Calculations on a shorted FeCAP made of (001)-oriented Pca21 Hf0.5Zr0.5O2 and W(111) electrodes (8 cation planes thick, ordered alloy, bcc W strained to fit the film, abrupt single-domain model, polarization counted from cubic fluorite, at the interface that the polarization points away from) with r2SCAN+rVV10 (remark: not checked against measurements; the electrode is strained by up to 6.7%) yield an out-of-plane separation Δz between the film's outermost cations and the electrode's terminating plane of 2.95 Å, a buckling of the first electrode layer of 0.18 Å, a net charge of the nearer electrode half by Bader partitioning, normalised to interface area of 2.63 e/nm², a Bader atomic charge averaged over the film's outermost O atoms of -1.27 e and a maximum protrusion of film oxygen beyond the film's outermost cations of 1.73 Å.
Calculations on β-Ga2O3 (space group C2/m) doped with 1.6×10²¹ cm⁻³ W (4.17% substitution on the Ga sublattice) (neutral dopant in a periodic supercell, site coordinated by 6 O, undoped r2SCAN lattice parameters, C_s site symmetry, without SOC) with r²SCAN (remark: the same calculation in HSE06 missed its lab check; dopant states pin the Fermi level, so the carrier count is an estimate) yield a calculated ΔE_g on doping (host-like band edges) of 0.154 eV.